1. Ti2AlC (space group P63/mmc), vacancy-mediated migration of Na, substitutional on the Al site, paired with V_Al: optB86b-vdW on r2SCAN geometries (remark: not checked against measurements; a structure wasn't relaxed in its final electronic state) impurity–vacancy binding energy (positive if attractive) 0.05 eV